Simulation summary

compound; symmetry; measured; theory; remark; computed bandgap energy [eV]
VO; R-3; -; DFT-r2SCAN; -; 0.41
CaF2-type Ga2Pt; -; band gap = 0 eV (CaF2 type, a metal, no gap); DFT-r2SCAN; -; 0.00
zincblende magnesium telluride; -; band gap = 3.4 eV (zincblende, direct, low temperature); HSE06+D3; -; 3.49
In2CoZr3Sc3; P-62m; -; DFT-PBEsol; -; 0.00
magnesium hydride; Cmce; -; HSE06+D3; -; 4.17
ordered Ga0.75Al0.25Se; P3m1; -; DFT-HSE06; -; 2.06
KGaAl2SnP4; P3m1; -; DFT-HSE06; -; 1.48
ZrRb2As2; Ibam; -; an optimally tuned hybrid with spin-orbit coupling; -; 1.57
ordered Mg0.5Hg0.5SnAs2; I-4; -; r2SCAN+rVV10; -; 0.17
boron monosulfide; P-3m1; BS (rhombohedral (r-BS), R-3m): optical gap = 3.1 eV (powder, absorption onset at 400 nm, p-type, UV-vis absorption); DFT-HSE06; -; 3.00
Cu3Se2S2; I213; -; DFT-r2SCAN; -; 0.00
AlHg2KTe4; P3121; -; DFT-HSE06; -; 1.79
monoclinic gallium(II) telluride; -; band gap = 1.8 eV (layered, 0 K); HSE06+D3; -; 1.53
AlGeF5; P212121; -; TASK; -; 7.11
BiAsO3; Cc; -; HSEsol; -; 3.56
ordered Sn0.5Ge0.5O2; I41/a; -; DFT-HSE06; -; 3.13
IrCoSb6; Pmmn; -; DFT-HSE06; -; 0.59
DyTcB2; Pnma; -; r2SCAN+rVV10; 4f levels left out; 0.00
monoclinic copper niobate; P21/c; CuNb2O6 (phase not stated): band gap = 1.9 eV; r2SCAN+U; -; 2.23
GeVF8; Pmna; -; r2SCAN+U+rVV10; -; 2.05
Ga3Cd2Sr3KGe18; R3; -; DFT-HSE06; -; 0.41
LaDyNi3P3O; P4/nmm; -; DFT-r2SCAN; 4f levels left out; 0.00
calcium sulphate; I41/amd; -; DD-r2SCANH; -; 10.48
MgGaF3; R3m; -; DFT-r2SCAN; -; 4.03